Within r2SCAN, cubic thorium hexaboride (Pm-3m, cubic) is found to have a volume-normalised absorption cross-section of a small spherical particle in water over 400–700 nm of 21 μm²/μm³ and a volume-normalised absorption cross-section of a small spherical particle in water over 700–1350 nm of 12 μm²/μm³.